Simulation summary

Crystal  Space group  System  Method  Specific surface energy [J m-2]
Zn2Al3(010) surface  Immm, no. 71  21.3 Å film  PET-MAD-S 1.6 (machine-learned potential)  1.08
MnFe2Co2(001) surface  C2/m, no. 12  4.4 Å film  MEAM (force field)  2.15
GaAlN2(100) surface  Pmn21, no. 31  6.3 Å film  DFT-PBE  1.91
MgCd2ZnTe4  Cm  (010) surface, 6.9 Å film  DFT-PBE  0.25